First-principles data

With RPBE on r²SCAN geometries, we obtain for a vanadium substitutional on silicon in orthorhombic Ni2Si (Pnma, #62) (rich limits set by the pure elements or spontaneous vacancies, ignoring other compounds) (remark: not checked against measurements) a dissolution energy of V from bulk V (Ni-rich) of -0.09 eV and a dissolution energy of V from bulk V (Si-rich) of 1.45 eV. With HSE06 on r²SCAN geometries, we obtain for an O atom (bonded to 1 In and 2 Ga; 3.56 Å from the defect) at interstitial H (charge +1; as a hydroxyl; nearest metals Ga at 2.4 Å, Zn at 2.5 Å, Ga at 3.1 Å, Ga at 3.2 Å and Ga at 3.3 Å) in amorphous indium gallium zinc oxide with an atomic ratio of In:Ga:Zn = 1:4:1 (remark: such values missed their lab check; a learned potential made the glass; includes a lasting rearrangement of the glass) a ¹⁷O quadrupole coupling constant (C_Q) of 6.07 MHz. Calculations on an O atom (neighbours Zn at 1.98 Å (which has 4 O), In at 2.05 Å (6 O), In at 2.13 Å (5 O)) in amorphous indium gallium zinc oxide with an atomic ratio of In:Ga:Zn = 4:1:1 (defect-free, quenched sample 5, 1 eV broadening, energy scale calibrated to ZnO's measured peak) with r²SCAN with a full core hole (remark: not checked against measurements; a learned potential made the glass) yield an absolute height of the 1st of 3 peaks in the oxygen K-edge absorption spectrum of 0.87 Mb, a X-ray absorption cross-section σ at the 2nd of 3 O K-edge peaks of 0.81 Mb and an absolute height of the 3rd of 3 oxygen K-edge absorption peaks of 0.44 Mb. Calculations on AcBbA BcCaB-stacked bilayer Al2Se3 (α-In2Se3 structure) with the tetrahedral sides facing each other (sites lettered from the bottom, anions in capitals) with optB86b-vdW (remark: not checked against measurements) yield a vacuum-aligned VBM (upper-side vacuum) of -6.590 eV and an E_CBM − E_vac (top side) of -5.053 eV.